| compound | space group | theory | result |
|---|---|---|---|
| Ag5BaS4 | P-1 | r²SCAN+rVV10 | DOS(E_F) 0.44 per eV per atom |
| Ga2Mg3Ba2 | C2/m | r2SCAN meta-GGA | elastic tensor component C46 10.7 GPa |
| K2PdBr2Cl2 | Cmmm | r²SCAN+rVV10 | a-axis electron effective mass 0.47 m_0; electron effective mass along the b axis 0.71 m_0; electron effective mass m_e* along the c direction 6.9 m_0 |
| PaMn3Na4Se8 | R-3m | r2SCAN meta-GGA | EFG V_zz (Mn) -1.72 ×10²¹ V/m²; η of the EFG at Mn 0.06; magnitude of e²qQ/h at the Mn site 13.7 MHz; maximum manganese nuclear quadrupole resonance (NQR) frequency 4.12 MHz |